Calculated properties

formula & space group & method & remark & E$_f$ [eV per atom] \\
\hline
AlV & P2$_1$/m & RPA@r2SCAN & - & -0.26 \\
TiV$_2$SiC$_4$ & P3m1 & vdW-DF3-opt1 & - & -0.03 \\
Nb$_3$HfS$_6$Te$_2$ & P3m1 & LDA & doubtful: it includes the strain energy of another functional's geometry & -1.09 \\
Mg$_2$PdIr & Fm$\bar{3}$m & r2SCAN+rVV10 & - & -0.53 \\
NaAsS$_2$ & C2/c & r2SCAN & - & -0.71 \\
FeRh$_2$Hf & P4/mmm & LDA & not the ground state; doubtful: it relaxed to a cell whose proportions differ from the given one's by over 8% & -0.54 \\
Ca$_3$PCl$_3$ perovskite & - & LDA & - & -2.22 \\
AlLiC & F$\bar{4}$3m & RPA@r2SCAN & - & -0.27 \\